With r²SCAN, we obtain for the InO6ScSnZn(10-14) surface (space group R3) (remark: may be polar) a surface energy of 1.63 J m-2.